DFT results

The complex formed by F substituting for O and C substituting for O (F_{O}–C_{O}) in sapphire (Al2O3) (q = -3) was studied in DFT (r2SCAN) (remark: such values missed their lab check, which had only other elements), where its Al 2p EB(defective) − EB(pristine) in the initial-state picture for an atom 3.6 Å from the defect centre equals -1.52 eV.